PBEsol against the same structure relaxed again predicts that boron trioxide-II (compare: structure) has an E − E_ref (PBEsol, ref: lower-energy structure in the trial report) of -33 meV per atom.
PBEsol against the same structure gives LiLuO2 (No. 141) (compare: structure) an E − E_ref (PBEsol, ref: lower-energy structure in the trial report) of 0.0 meV per atom.